Calculated properties

At the r²SCAN on HSE06 geometries level, the C–Zr complex (C(O)–Zr(Hf)) in monoclinic HfO2 (charge +3, spin 1/2, on the O site with 3 Hf at a mean 2.08 Å, about C1 symmetry, nucleus: O with 1 C at 1.38 Å, 1 Hf at 2.19 Å and 1 Zr at 2.22 Å, 1.38 Å from the atom with the most spin) (remark: in a test radical the isotropic part was over 25% off the all-electron value) shows a ¹⁷O Fermi contact term of -20.4 MHz and an A_dip(¹⁷O) (A∥ = A_iso + 2A_dip) of -17.7 MHz.
According to DD-PBE0 on HSE06 geometries, the Y–H complex (Y(Al)–H(i)) in sapphire (Al2O3) (charge 0, spin 1/2, about C1 symmetry, nucleus: O with 3 Al at 1.83 to 1.96 Å, 1 H at 2.00 Å and 1 Y at 2.07 Å, 2.0 Å from the atom with the most spin) (remark: this charge is never the stable one) has a ¹⁷O Fermi contact term of -48.1 MHz, an A_dip(¹⁷O) (A∥ = A_iso + 2A_dip) of -8.34 MHz, a CQ(¹⁷O) of 3.31 MHz and a site spin magnetisation (Voronoi-cell integration) of 0.046 electrons.
According to r²SCAN on HSE06 geometries, the Hf–N complex (Hf(Ge)–N(O)) in alpha-quartz GeO2 (charge +1, spin 1, about C1 symmetry, nucleus: O with 1 Ge at 1.73 Å and 1 Hf at 1.90 Å, 2.88 Å from the atom with the most spin) (remark: in a test radical the isotropic part was over 25% off the all-electron value) has a ¹⁷O Fermi contact term of -1.35 MHz and an A_dip(¹⁷O) (A∥ = A_iso + 2A_dip) of -1.59 MHz.
At the PBEsol on HSE06 geometries level, the W–O complex (W(Hf)–O(i)) in ordered Hf0.5Zr0.5O2 [Pc, #7] (polar orthorhombic phase, Hf and Zr in alternate (001) planes, charge +1, spin 1/2, about C1 symmetry, nucleus: O with 1 W at 1.91 Å, 1 O at 1.97 Å, 1 Hf at 2.18 Å and 1 Zr at 2.46 Å, part of the defect, 1.97 Å from the atom with the most spin) (remark: this charge is never the stable one) shows a ¹⁷O Fermi contact term of -49.9 MHz, an A_dip(¹⁷O) (A∥ = A_iso + 2A_dip) of -56.2 MHz and a site spin magnetisation (Voronoi-cell integration) of 0.351 electrons.
According to PBEsol on HSE06 geometries, the Cl–H complex (Cl(O)–H(i)) in monoclinic ZrO2 [P21/c, #14] (charge +1, spin 1/2, on the O site with 3 Zr at a mean 2.09 Å, about C1 symmetry, nucleus: O with 4 Zr at 2.11 to 2.30 Å, 2.11 Å from the atom with the most spin) (remark: this charge is never the stable one) has a ¹⁷O Fermi contact term of 2.22 MHz, an A_dip(¹⁷O) (A∥ = A_iso + 2A_dip) of -6.84 MHz, a CQ(¹⁷O) of -0.44 MHz and a site spin magnetisation (Voronoi-cell integration) of 0.070 electrons.
At the PBEsol on HSE06 geometries level, a vanadium-for-Hf substitution in zircon-type HfSiO4 (charge -2, spin 3/2, about C2v symmetry, nucleus: O with 1 Si at 1.59 Å and 1 Hf at 2.00 Å, 2.74 Å from the atom with the most spin, mean of 2 alike) shows a ¹⁷O Fermi contact term of -7.14 MHz, an A_dip(¹⁷O) (A∥ = A_iso + 2A_dip) of -0.91 MHz, a CQ(¹⁷O) of -3.31 MHz and a site spin magnetisation (Voronoi-cell integration) of 0.025 electrons.